DFT results

Task: estimate the r2SCAN result for a free-standing 1.08 nm thick (0001) film of Os (P63/mmc) (5 atomic layers, with 7.7 F atoms/nm² adsorbed in an ordered layer on the top face, 300 K, current along [1-100]) (remark: not checked against measurements).
Answer: G_ball/W (ΔEF = -0.2 eV) 16.7 G₀/nm, G_ball/W (ΔEF = -0.1 eV) 17.2 G₀/nm, G_ball/W (ΔEF = +0.1 eV) 18.2 G₀/nm and G_ball/W (ΔEF = +0.2 eV) 18.8 G₀/nm

Task: estimate the r2SCAN result for a V_N–2H complex near the Al2O3/GaN(0001) interface (1.5 Å into the GaN from interface 1, the Ga face, (0001), of GaN against Al2O3) (remark: one site in one model; not checked against measurements).
Answer: EB (positive = exothermic binding) from 2 atomic H, same charge 0 on both sides of the reaction 4.29 eV, EB (positive = exothermic binding) from 2 atomic H, same charge -1 on both sides of the reaction 4.42 eV and EB (positive = exothermic binding) from 2 atomic H, same charge -2 on both sides of the reaction 4.63 eV

Q: What does B3LYP-D4/C-PCM give for H3O⁺-mediated hydrolytic cleavage of the Si-O linkage in Si(CH2Cl)(CH3)2-OSiH3, a cluster model for a silylated oxide or low-k dielectric film, in water (3 further explicit waters, etchant at 1 mol/L, direct path with no adduct) (remark: this method missed its lab check; probably too high, as the hydronium must stay beside the bond)?
A: The G(top) − G(bottom) at 25 °C for the two points that set the ωB97M-V barrier is 104.9 kJ mol⁻¹.

Q: What does DD-RSH-CAM give for the Re_Al defect in ScAl7N8 (Cm) (an ordered alloy, on the 2a site with 4 N neighbours at a mean 1.91 Å)?
A: The nearest-neighbour Re–N distance, charge state +4 is 1.79 Å, the off-centre displacement of the Re atom at charge +4 is 0.04 Å, the nearest-neighbour Re–N distance, charge state +3 is 1.84 Å, the off-centre displacement of the Re atom at charge +3 is 0.10 Å, the nearest-neighbour Re–N distance, charge state +2 is 1.88 Å and the off-centre displacement of the Re atom at charge +2 is 0.25 Å.

Q: What does rev-vdW-DF2 give for adsorbed RhF6 on Rh(111) with preadsorbed Al at 11.9 atoms/nm² (1.01 nm² cell) (remark: this method missed its lab check on clean surfaces; it may split as it lands; the search may have missed a lower arrangement of the layer)?
A: The chemisorption or physisorption energy (negative if bound) is -8.63 eV and the shift in adsorption energy vs. the clean surface (positive if weaker) is -4.55 eV.

Q: What does rev-vdW-DF2//r2SCAN+rVV10 give for the reaction O-GaMe2* + OH → O-GaMe(CH2)* + H2O (hydrogen abstraction by a radical; following O-H* + GaMe3 → O-GaMe2* + CH4; the grafted Ga is bonded to one O and one OH of the surface) on α-cristobalite SiO2(101) with a single-silanol surface concentration of 4.9 × 10¹⁴ cm⁻² (1.63 nm² cell) (remark: not checked against measurements)?
A: The reaction energy from separated reactants to separated products is -0.82 eV, the relative energy of the adsorbed product state before desorption (separated reactants = 0) is -1.03 eV and the E_des of the gas-phase product is 0.21 eV.

Task: estimate the DD-RSH-CAM result for the F_Se defect in clausthalite (lead selenide) (remark: a further charge may be stable; this method missed its lab check).
Answer: most positive thermodynamically stable charge state 1 e and minimum stable charge state 0.00 e

Task: estimate the PBE0-D3(BJ)/SMD//B3LYP-D4 result for the aqueous oxidation of the Si-Ge bond of Si(GeH3)2(OH)-GeH3 (a cluster model of SiGe) by H2O2 with F⁻ (3 further explicit waters, etchant at 1 mol/L, its parts already together, multistep oxidation) (remark: this method missed its lab check; the change with temperature is unreliable; ωB97M-V's barriers for Ge and SiGe are far above those from measured etch rates).
Answer: log10 of the per-bond transition state theory rate in s⁻¹ at 80 °C with 1 M preformed etchant complex 1.0

Task: estimate the PBEsol result for amorphous W54Si36C10 (a-W54Si36C10) (melt-quenched) (remark: a learned potential made the glass).
Answer: density of states at the Fermi level 0.47 states/(eV atom)

Task: estimate the r2SCAN on HSE06 geometries result for Zn on Al's site in wurtzite AlN (P63mc) (charge 0, spin 1/2, about C3v symmetry, nucleus: Al with 4 N at 1.85 to 1.91 Å, 3.76 Å from the atom with the most spin, mean of 6 alike).
Answer: ²⁷Al nuclear quadrupole coupling constant (NQCC) -3.09 MHz and net unpaired spin inside the atomic Voronoi polyhedron -0.001 electrons

Task: estimate the rev-vdW-DF2 result for the reaction MoF5* + Si* → MoF4* + SiF* on Mo(110) precovered with 10.7 Si per nm² (1.12 nm² cell) (remark: this method missed its lab check on clean surfaces' barriers; a ligand has nearly left the adsorbed molecule; an adsorbed state may be short-lived; the surface itself rearranges; the path may rise further; only an estimate, as no saddle converged).
Answer: Ea relative to separately adsorbed reactants 1.10 eV

Q: What does HSE06 give for N on O's site next to interstitial H in β-Ga2O3 (C2/m) (on the O site with 3 Ga neighbours at a mean 1.87 Å, net spin 1 μB at charge +1 and 0 μB at charge 0, in a metastable form at charge +1) (remark: one charge is never the lowest (negative U); such energies were too low in their lab check)?
A: The vertical emission energy for radiative capture of an electron by the defect in charge state +1 is 2.22 eV.

Q: What does HISS give for As on Se's site in zinc-blende ZnSe (F-43m) (net spin 1 μB at charge 0 and 0 μB at charge -1) (remark: this method missed its lab check)?
A: The transition level ε(0/-) measured from the VBM is 0.76 eV and the transition level ε(0/-) measured down from the CBM is 2.10 eV.
Experiment gives ZnSe (F-43m) a defect level above the valence band of 110 meV (for As, acceptor, approximate value) and a defect level above the valence band of 0.7 eV (for As, acceptor, Se site).

Q: What does PBEsol give for the C_i-Vac_Ag complex in silver (Fm-3m) (remark: not checked against measurements)?
A: The ΔEf relative to the most stable C site is 0.92 eV.

Task: estimate the RPBE on rescaled r2SCAN geometries result for F at a vacancy trap on the Nb sublattice of niobium monocarbide (Fm-3m) (F next to 5 Nb and 7 C, host C displaced off the lattice sites) (remark: not checked against measurements).
Answer: binding energy Eb between the vacancy and the F interstitial (zero-point vibrations omitted, positive if binding is favourable) 3.58 eV and Eb(F–vacancy) for interstitial F (positive = bound, incl. r²SCAN ZPE) 3.58 eV

Task: estimate the harmonic transition-state theory on optB88-vdW//rev-vdW-DF2 result for the reaction Al(N(CH3)2)2(CH3O)* → Al(N(CH3)2)2* + CH3O* on Al-terminated D023-ZrAl3(110) (remark: the same calculation in rev-vdW-DF2 missed its lab check on barriers).
Answer: log₁₀ of the forward rate constant kf (s⁻¹) at 200 °C 5.7, log₁₀ of the forward rate constant kf (s⁻¹) at 300 °C 7.1, log₁₀ of the forward rate constant kf (s⁻¹) at 400 °C 8.1, lg(k_rev/s⁻¹) at 300 °C, site-normalised, unit coverages 7.3 and log10 γ at 300 °C, γ = reaction probability per gas-surface collision 0.0

Q: What does r2SCAN give for diffusion of the interstitial B along the Σ3 (112)[1-10] symmetric tilt grain boundary in L12 Al3Sc (remark: not checked against measurements; a path might leave an antisite behind)?
A: The migration barrier Em, [11-1] direction is 1.92 eV, the excess migration barrier over bulk for the easiest direction is -0.33 eV and the migration barrier in the easiest direction minus the bulk's, plus the segregation energy is -1.54 eV.

Task: estimate the ωB97M-V/SMD//B3LYP-D4 result for the third transition state in the aqueous cleavage of the Si-O bond of SiF3-OGa(OH)2(H2O) (a cluster model of a silicate of Ga) by acid hydrolysis with H3O⁺ (3 further explicit waters, etchant at 1 mol/L, associative path; at this point: 2 H transfers).
Answer: Si-O WBO (bond to leaving group) 0.70, IAO net charge q(Si) of the central atom 1.99 e and IAO atomic charge on the departing O atom -0.95 e

Task: estimate the PBEsol result for polar orthorhombic (Pca21) HfO2 with Ca on 3.12% of the cation sites and Nb on 6.25% of the cation sites (stress-free, one quasi-random Hf29Nb2CaO64 cell, uniform polarization reversal with the polar and spacer layers swapping roles) (remark: not checked against measurements).
Answer: E_reversed − E_initial (dopants fixed in place) -0.6 meV per formula unit and switched charge density along c divided by two (Ps) 54.7 μC cm⁻²

Task: estimate the r2SCAN+rVV10 result for O2 on the bare copper (110) surface (coverage 0.93 per nm², intact) (remark: at best metastable, as a reacted form is lower in r2SCAN+rVV10).
Answer: q_ads (Bader, net) -1.23 e, ΔΦ 0.34 eV and unsigned net spin moment of the adsorbate by Hirshfeld population analysis 0.00 μB

Task: estimate the ωB97X-D3(BJ) result for the gas-phase protolysis InCp + CH3SH → In(CH3S) + CpH.
Answer: entropy of reaction at 298 K and 1 bar 22.3 J/(mol K) and zero-point energy difference (products minus reactants) 5.4 kJ mol⁻¹

Q: What does LAK on r2SCAN geometries give for an In atom (bonded to 6 O; 3.34 Å from the defect) at interstitial H (charge -1; as a hydroxyl; nearest metals In at 2.5 Å, In at 2.6 Å, In at 2.8 Å, In at 3.0 Å and In at 3.3 Å) in amorphous indium-gallium oxide (3:1 In:Ga) (remark: such values missed their lab check, which had only other elements; a learned potential made the glass; it may ionize in a larger cell; metals trap two of the electrons, and in HSE06 such forms are almost never as stable as charge +1)?
A: The ¹¹⁵In nuclear quadrupole coupling constant (C_Q) is 114 MHz.

Task: estimate the optB86b-vdW on r2SCAN geometries result for vacancy-assisted Pt migration in Ti2AlC (P63/mmc) (on Al's site, paired with a vacancy of Al) (remark: the same calculation in r2SCAN missed its lab check).
Answer: activation energy of diffusion at a fixed vacancy concentration 0.66 eV

Q: What does BEEF-vdW on rev-vdW-DF2 geometries give for an ordered monolayer of the amine C18H39N (R-NH2 → RNH2*, R = octadecyl) on adsorbate-free Ta(110) surface (remark: this kind of calculation missed its lab check)?
A: The grafting density σ with minimum energy per molecule (σ = 3.72, 4.35 or 5.21) is 4.35 molecules/nm².